formula	case	theory	remark	²H NMR quadrupolar coupling parameter C_Q [MHz]	EFG asymmetry parameter η
amorphous gallium zinc oxide with an atomic Ga:Zn ratio of 5:1	H atom (neighbours Ga at 1.64 Å (which has 5 O), Ga at 1.71 Å (4 O); nearest O at 2.25 and 2.38 Å) at interstitial H (charge -1; as H on metal; nearest metals Ga at 1.6 Å, Ga at 1.7 Å, Ga at 2.8 Å, Ga at 3.0 Å and Ga at 3.1 Å)	HSE06 on r2SCAN geometries	such values missed their lab check, which had only other elements; a learned potential made the glass; usually not the lowest form at this charge	0.099	0.11